Computed values

With transition-state theory on r²SCAN+rVV10, we obtain for the reaction Si-Si + H2S → Si-SH + H-Si of one molecule with one Si-Si bond in hydrogenated amorphous silicon carbide (SiC:H) with 42% H (modelled as Si40C44H60) (at one 2.39 Å bond picked as typical, with the attacked Si bonded to 1 H, 2 C and 1 Si, and the leaving Si to 2 C and 2 Si at angles of 95°, 115° and 130° to the bond) (remark: not checked against measurements; the glass is a bond-switching model; other bonds change too; no tunnelling or back reaction) a decadic logarithm of the kinetic prefactor in s⁻¹ with the zero-point vibrational term at 900 °C of 13.4.

Calculations on the reaction Si-O + HBr → Si-Br + H-O of one molecule with one Si-O bond in amorphous SiOCN (hydrogen content 11 at.%, cell composition Si$_{40}$O$_{40}$N$_{18}$C$_{10}$H$_{14}$) (one typical scissile bond of 1.61 Å, first coordination shell of the attacked Si: 2 O, 1 N, 1 C, of the leaving O: 2 Si subtending 152°) with transition-state theory on r²SCAN+rVV10 (remark: not checked against measurements; the glass is a bond-switching model; the attacked bond doesn't fully break; no tunnelling or back reaction) yield a decadic logarithm of the kinetic prefactor in s⁻¹ with the zero-point vibrational term at 900 °C of 11.5.